| Formula | Space group | Method | Remark | Hf3Cu4Si4–Ti3Cu4Si4 mixing energy (Immm endmembers as reference) [meV/atom] |
|---|---|---|---|---|
| HfTi2Cu4Si4 | Imm2 | SOGGA11 | doubtful: it includes the strain energy of another functional's geometry | 8.077 |